Calculated properties

At the HSE06 level, the zirconium oxide ZrO2 (space group C2/m, No. 12) shows a theoretical band-gap energy of 6.1 eV. Experiment gives ZrO2 (monoclinic, P21/c) a band gap of 5.83 eV (direct).

At the r²SCAN+DMFT at 600 K with a fixed double counting level, Ti6NH (space group P-31c, No. 163) shows a spectral weight on magnetic ions normalised to the total at the poorer edge of the DMFT energy gap, assigned 0 if there is no gap or a broad band sets it of 0.00 %.